crystal	space group	case	functional	remark	result
InGaZnO₄	P2/m, No. 10	substitutional Pt impurity at the Ga site (PtGa), no cation disorder, net spin moment per supercell 0 μB in charge state +1 and 1 μB in charge state 0	HSE06 + one-dimensional multiphonon theory	other routes probably dominate; such values missed their lab check badly, and real capture can be far faster	direct multiphonon capture cross-section at 300 K (electron capture at charge +1) 5.9e-15 cm²; direct multiphonon capture cross-section at 150 K (electron capture at charge +1) 7.6e-15 cm²; direct multiphonon capture cross-section at 450 K (electron capture at charge +1) 5.8e-15 cm²; direct multiphonon capture coefficient at 300 K (electron capture at charge +1) 1.4e-07 cm³/s; activation energy of the capture cross-section near 300 K (electron capture at charge +1) 0.00 eV
monoclinic HfO₂	P2₁/c, No. 14	substitutional C impurity at the O site (CO), on O bonded to 3 Hf at 2.08 Å on average, magnetization 0 μB per cell at charge +2 and 1 μB per cell at charge +1, not the lowest-energy form at charge +2	HSE06 + one-dimensional multiphonon theory	one charge is never the lowest (negative U); the spin is unsure; a lower electronic state was found; other routes probably dominate; such values missed their lab check badly, and real capture can be far faster	direct multiphonon capture cross-section at 300 K (electron capture at charge +2) 1.5e-20 cm²; direct multiphonon capture cross-section at 150 K (electron capture at charge +2) 2.4e-21 cm²; direct multiphonon capture cross-section at 450 K (electron capture at charge +2) 1.3e-19 cm²; direct multiphonon capture coefficient at 300 K (electron capture at charge +2) 1.4e-13 cm³/s; activation energy of the capture cross-section near 300 K (electron capture at charge +2) 0.11 eV